Within r2SCAN meta-GGA, the 119Sn Mössbauer spectrum of VNi6Sn (P4/mmm) is found to have a Sn isomer shift relative to CaSnO$_{3}$ or SnO$_{2}$ of 1.35 mm/s, a Sn quadrupole splitting of -0.14 mm/s, an electric field gradient V$_{zz}$ at Sn of 1.66 ×10²¹ V/m² and an EFG asymmetry parameter η at the Sn site of 0.00.

119Sn Mössbauer spectroscopy of Mg$_{3}$Pd$_{4}$Sn (I4/mmm) was studied in r2SCAN meta-GGA, where its Sn isomer shift relative to CaSnO$_{3}$ or SnO$_{2}$ equals 1.41 mm/s and its Sn quadrupole splitting equals -0.06 mm/s.

The 119Sn Mössbauer spectrum of Ti3Rh12Sn (P4/mmm) was studied in r2SCAN meta-GGA, where its Sn isomer shift relative to CaSnO$_{3}$ or SnO$_{2}$ equals 1.49 mm/s, its Sn quadrupole splitting equals -0.25 mm/s, its electric field gradient V$_{zz}$ at Sn equals 3.06 ×10²¹ V/m² and its EFG asymmetry parameter η at the Sn site equals 0.00.

Within r2SCAN meta-GGA, the 119Sn Mössbauer spectrum of Ba4SnGe (C2/c) is found to have a Sn isomer shift relative to CaSnO$_{3}$ or SnO$_{2}$ of 1.97 mm/s, a Sn quadrupole splitting of -1.23 mm/s, an electric field gradient V$_{zz}$ at Sn of 14.6 ×10²¹ V/m² and an EFG asymmetry parameter η at the Sn site of 0.30.

119Sn Mössbauer spectroscopy of Ca$_{2}$SnBr$_{6}$ (P-31m) was studied in r2SCAN+rVV10, where its Sn isomer shift relative to CaSnO$_{3}$ or SnO$_{2}$ equals 4.25 mm/s, its Sn quadrupole splitting equals -0.19 mm/s, its electric field gradient V$_{zz}$ at Sn equals 2.30 ×10²¹ V/m² and its EFG asymmetry parameter η at the Sn site equals 0.00.

119Sn Mössbauer spectroscopy of DyAgSn (P6$_{3}$mc) was studied in r2SCAN meta-GGA, where its Sn isomer shift relative to CaSnO$_{3}$ or SnO$_{2}$ equals 1.69 mm/s, its Sn quadrupole splitting equals -0.50 mm/s, its electric field gradient V$_{zz}$ at Sn equals 5.98 ×10²¹ V/m² and its EFG asymmetry parameter η at the Sn site equals 0.00.

Within r2SCAN+rVV10, 119Sn Mössbauer spectroscopy of NaCuSnCl$_{6}$ (P-31c) is found to have a Sn isomer shift relative to CaSnO$_{3}$ or SnO$_{2}$ of 0.90 mm/s, a Sn quadrupole splitting of -0.05 mm/s, an electric field gradient V$_{zz}$ at Sn of 0.60 ×10²¹ V/m² and an EFG asymmetry parameter η at the Sn site of 0.00.

119Sn Mössbauer spectroscopy of Ru$_{2}$HfSn (P4/mmm) was studied in r2SCAN meta-GGA, where its Sn isomer shift relative to CaSnO$_{3}$ or SnO$_{2}$ equals 1.16 mm/s, its Sn quadrupole splitting equals -0.71 mm/s, its electric field gradient V$_{zz}$ at Sn equals 8.53 ×10²¹ V/m² and its EFG asymmetry parameter η at the Sn site equals 0.00.

Sn-119 Mossbauer data on CsTlSnBr6 (P312) was studied in r2SCAN+rVV10, where its Sn isomer shift relative to CaSnO$_{3}$ or SnO$_{2}$ equals 1.03 mm/s, its Sn quadrupole splitting equals 0.00 mm/s, its electric field gradient V$_{zz}$ at Sn equals -0.043 ×10²¹ V/m² and its EFG asymmetry parameter η at the Sn site equals 0.00.

119Sn Mössbauer spectroscopy of Y$_{5}$RuSn$_{2}$ (Pnma) was studied in r2SCAN meta-GGA, where its Sn isomer shift relative to CaSnO$_{3}$ or SnO$_{2}$ equals 1.78 mm/s, its Sn quadrupole splitting equals -0.63 mm/s, its electric field gradient V$_{zz}$ at Sn equals 7.44 ×10²¹ V/m² and its EFG asymmetry parameter η at the Sn site equals 0.34.

119Sn Mössbauer spectroscopy of InSnSb (P6$_{3}$mc) was studied in r2SCAN+rVV10, where its Sn isomer shift relative to CaSnO$_{3}$ or SnO$_{2}$ equals 2.62 mm/s, its Sn quadrupole splitting equals 0.09 mm/s, its electric field gradient V$_{zz}$ at Sn equals -1.04 ×10²¹ V/m² and its EFG asymmetry parameter η at the Sn site equals 0.00.

119Sn Mössbauer spectroscopy of Sc$_{2}$NiSn (P2$_{1}$/m) was studied in r2SCAN meta-GGA, where its Sn isomer shift relative to CaSnO$_{3}$ or SnO$_{2}$ equals 1.75 mm/s, its Sn quadrupole splitting equals -0.84 mm/s, its electric field gradient V$_{zz}$ at Sn equals 10.1 ×10²¹ V/m² and its EFG asymmetry parameter η at the Sn site equals 0.08.

The 119Sn Mössbauer spectrum of YNbSn (P4/nmm) was studied in r2SCAN meta-GGA, where its Sn isomer shift relative to CaSnO$_{3}$ or SnO$_{2}$ equals 1.69 mm/s, its Sn quadrupole splitting equals 0.15 mm/s, its electric field gradient V$_{zz}$ at Sn equals -1.83 ×10²¹ V/m² and its EFG asymmetry parameter η at the Sn site equals 0.00.

Within r2SCAN meta-GGA, 119Sn Mössbauer spectroscopy of Na$_{4}$SnO$_{4}$ (sodium orthostannate) (P-1) is found to have a Sn isomer shift relative to CaSnO$_{3}$ or SnO$_{2}$ of 0.62 mm/s, a Sn quadrupole splitting of 0.50 mm/s, an electric field gradient V$_{zz}$ at Sn of -5.96 ×10²¹ V/m² and an EFG asymmetry parameter η at the Sn site of 0.22.

Within r2SCAN meta-GGA, 119Sn Mössbauer spectroscopy of EuCu$_{2}$Sn$_{2}$ (C2/m) is found to have a Sn isomer shift relative to CaSnO$_{3}$ or SnO$_{2}$ of 1.90 mm/s, a Sn quadrupole splitting of -1.69 mm/s, an electric field gradient V$_{zz}$ at Sn of 18.2 ×10²¹ V/m² and an EFG asymmetry parameter η at the Sn site of 0.88.

Within r2SCAN meta-GGA, 119Sn Mössbauer spectroscopy of Ni$_{2}$InSn (Pmmn) is found to have a Sn isomer shift relative to CaSnO$_{3}$ or SnO$_{2}$ of 1.89 mm/s, a Sn quadrupole splitting of -0.90 mm/s, an electric field gradient V$_{zz}$ at Sn of 10.8 ×10²¹ V/m² and an EFG asymmetry parameter η at the Sn site of 0.25.

Within r2SCAN meta-GGA, 119Sn Mössbauer spectroscopy of IrAuSn$_{2}$ (P-3m1) is found to have a Sn isomer shift relative to CaSnO$_{3}$ or SnO$_{2}$ of 1.81 mm/s, a Sn quadrupole splitting of -0.79 mm/s, an electric field gradient V$_{zz}$ at Sn of 9.56 ×10²¹ V/m² and an EFG asymmetry parameter η at the Sn site of 0.00.

The 119Sn Mössbauer spectrum of GdPtSn (Pnma) was studied in r2SCAN meta-GGA, where its Sn isomer shift relative to CaSnO$_{3}$ or SnO$_{2}$ equals 1.63 mm/s, its Sn quadrupole splitting equals -0.79 mm/s, its electric field gradient V$_{zz}$ at Sn equals 9.55 ×10²¹ V/m² and its EFG asymmetry parameter η at the Sn site equals 0.08.

Within r2SCAN meta-GGA, 119Sn Mössbauer spectroscopy of La$_{2}$Rh$_{5}$SnB$_{2}$ (P4/mbm) is found to have a Sn isomer shift relative to CaSnO$_{3}$ or SnO$_{2}$ of 1.49 mm/s, a Sn quadrupole splitting of -1.36 mm/s, an electric field gradient V$_{zz}$ at Sn of 16.4 ×10²¹ V/m² and an EFG asymmetry parameter η at the Sn site of 0.00.

Within r2SCAN meta-GGA, 119Sn Mössbauer spectroscopy of Ba$_{3}$Sn$_{2}$VO$_{9}$ (C2/m) is found to have a Sn isomer shift relative to CaSnO$_{3}$ or SnO$_{2}$ of 0.07 mm/s, a Sn quadrupole splitting of -0.24 mm/s, an electric field gradient V$_{zz}$ at Sn of 2.92 ×10²¹ V/m² and an EFG asymmetry parameter η at the Sn site of 0.02.

The 119Sn Mössbauer spectrum of Y3RhPt2Ga2Sn (Amm2) was studied in r2SCAN meta-GGA, where its Sn isomer shift relative to CaSnO$_{3}$ or SnO$_{2}$ equals 1.73 mm/s, its Sn quadrupole splitting equals 0.54 mm/s, its electric field gradient V$_{zz}$ at Sn equals -6.47 ×10²¹ V/m² and its EFG asymmetry parameter η at the Sn site equals 0.10.

119Sn Mössbauer spectroscopy of SnGe$_{2}$I$_{6}$ (C2/m) was studied in r2SCAN+rVV10, where its Sn isomer shift relative to CaSnO$_{3}$ or SnO$_{2}$ equals 4.05 mm/s, its Sn quadrupole splitting equals -0.11 mm/s, its electric field gradient V$_{zz}$ at Sn equals 1.32 ×10²¹ V/m² and its EFG asymmetry parameter η at the Sn site equals 0.15.

The 119Sn Mössbauer spectrum of La2Sn (I4/mmm) was studied in r2SCAN meta-GGA, where its Sn isomer shift relative to CaSnO$_{3}$ or SnO$_{2}$ equals 1.86 mm/s.

119Sn Mössbauer spectroscopy of Ti$_{2}$Ni$_{9}$Sn (P4/mmm) was studied in r2SCAN meta-GGA, where its Sn isomer shift relative to CaSnO$_{3}$ or SnO$_{2}$ equals 1.39 mm/s, its Sn quadrupole splitting equals -0.15 mm/s, its electric field gradient V$_{zz}$ at Sn equals 1.85 ×10²¹ V/m² and its EFG asymmetry parameter η at the Sn site equals 0.00.